Q: What does DFT (r2SCAN) give for phosphorus replacing carbon complexed with arsenic replacing silicon (P$_\text{C}$–As$_\text{Si}$) in 4H-SiC (C at the h site, Si at the k site, total moment 0 μB for q = +2 and 1 μB for q = +1, metastable geometry for q = +2) (remark: the same atoms are lower as another defect; one charge is never the lowest (negative U); the pair isn't bound at some charges; such values missed their lab check)?
A: The reorganization energy in charge state +2, from the optimized geometry of charge state +1 is 0.71 eV, the electron–phonon coupling strength (Huang–Rhys factor) in charge state +2, from the geometry of charge state +1 is 19, the energy of the effective phonon mode at charge +2, 1D configuration coordinate for the +2/+1 transition is 34 meV, the energy of the effective phonon mode at charge +1, 1D configuration coordinate for the +2/+1 transition is 28 meV and the emission bandwidth at 0 K for hole capture by a center of charge +1 is 0.42 eV.